Within SOGGA11, Al5InNP3As2 in Pm is found to have a bulk modulus B0 of 85 GPa.
orthorhombic Mn6CoPtNi4 in Amm2 was studied in PET-OMat-S (machine-learned potential), where its bulk modulus B0 equals 171 GPa.